Calculated properties

According to ωB97X-D3(BJ), the gas-phase reaction MoOCl4 + SiH3OSiOSiH3 → MoO(SiCl(OSiH3)2)Cl3 (second reactant: a molecular model of a twofold Si, which is a silylene; surface modeled: silica) has a length of the first reactant's molybdenum–chlorine bond undergoing reaction of 2.27 Å, a Mayer bond order (MBO) of the reactive Mo–Cl bond in the first reactant of 1.09 and a Hirshfeld atomic charge on molybdenum in reactant 1 of 0.82 e.